Simulation summary

CH overlayer on the Si-terminated (011) face of PtSi (b < a < c axis setting), supercell area of 1.58 nm² / r2SCAN+rVV10//rev-vdW-DF2 (remark: not checked against measurements; the surface itself rearranges; lies above a mixture of thinner and denser layers in rev-vdW-DF2) / mean formation energy per adsorbate at 8.9 per nm², against CH4(g) and H2(g): 2.04 eV
CN adsorbed on Ru(0001), supercell area of 1.02 nm² / r2SCAN+rVV10//rev-vdW-DF2 (remark: at best metastable in rev-vdW-DF2) / mean formation energy per adsorbate at 11.8 per nm², referenced to CH4(g), NH3(g) and H2(g): 3.09 eV